DFT results

Task: estimate the r2SCAN result for Ga_{Ge} in alpha-cristobalite germanium dioxide (space group P41212) (1 of 8 replaced).
Answer: computed largest energy gap near the Fermi level 3.933 eV and computed energy separation between the highest filled and lowest empty states 0.041 eV
As measured, undoped GeO2 (rutile, P42/mnm) has a band gap of 4.68 eV.

Task: estimate the r2SCAN result for GeS2 (germanium disulfide) (space group I-42d).
Answer: computed largest energy gap near the Fermi level 2.964 eV and computed energy separation between the highest filled and lowest empty states 2.964 eV
When GeS2 (phase not stated) is measured, the band gap is 3.4 eV.

Q: What does HSE06 give for neutral V_{Zn} in Sr2ZnO3 (strontium zinc oxide) (space group Immm) (supercell size: 30 atoms)?
A: The computed largest energy gap near the Fermi level is 1.828 eV, the computed energy separation between the highest filled and lowest empty states is 1.094 eV, the net μ_spin per cell is 2 μ_B and the maximum local spin moment is 0.322 μ_B.

Q: What does LDA give for Pb_{Ga} in α-silver gallium oxide (1 of 13 replaced) (remark: doubtful)?
A: The computed largest energy gap near the Fermi level is 0.316 eV.
Experimentally, undoped AgGaO2 (α, delafossite, R-3m) has a band gap of 2.38 eV.